When the (0001) surface of Ti3Al2N2 (R-3m) is calculated with r²SCAN+rVV10, the surface energy γ is 1.2 J/m².
When the (1 1 0) surface plane of Cr-Ga compound CrGa4 (No. 229) (spin-restricted) is calculated with r2SCAN, the surface energy γ is 1.6 J/m².
We ran PBE on the (3 1 1) surface plane of Ca-Sc-Rh compound CaScRh2 (No. 225) and found that its surface energy γ is 1.3 J/m².
We ran r²SCAN+rVV10 on HfSeS(1 0 0) surface (No. 87) and found that its surface energy γ is 0.4 J/m².
When the (0001) surface plane of rubidium yttrium sulfide (RbYS2) (No. 164) is calculated with r²SCAN+rVV10, the surface energy γ is 0.6 J/m².
When the (0 0 1) surface plane of Ba-Sc-Au-Pb compound BaSc4Au3Pb (No. 129) is calculated with r2SCAN, the surface energy γ is 0.2 J/m².
We ran r²SCAN+rVV10 on the (0 0 1) surface plane of cesium cadmium oxide (Cs2Cd2O3) (No. 12) and found that its surface energy γ is 0.3 J/m².
When the (0001) surface plane of lanthanum lutetium scandium oxide (La2LuScO6) (No. 146) is calculated with r2SCAN, the surface energy γ is 1.0 J/m².
When hexagonal close-packed Ti(0001) surface is calculated with r2SCAN, the surface energy γ is 2.2 J/m². As measured, Ti (P63/mmc) has a mean surface energy of 1.7 J/m².
We ran PBE on the (110) surface of Pt3Cd (Cmmm) and found that its surface energy γ is 1.2 J/m².
When the (113) surface of Pt5PbP (P4/mmm) is calculated with r2SCAN, the surface energy γ is 1.1 J/m².
We ran r²SCAN+rVV10 on the (10-12) surface of CdIBr (P-3m1) and found that its surface energy γ is 0.2 J/m².
We ran r2SCAN on Chevrel phase MgMo6S8(01-12) surface and found that its surface energy γ is 0.6 J/m².
We ran PBE on the (10-10) surface plane of lithium lanthanum germanide (LiLaGe) (No. 189) and found that its surface energy γ is 1.0 J/m².
When orthorhombic Ca2Si(0 1 1) surface is calculated with r²SCAN+rVV10, the surface energy γ is 0.9 J/m².
We ran r2SCAN on LaIr2B2C(1 1 4) surface (No. 139) and found that its surface energy γ is 1.9 J/m².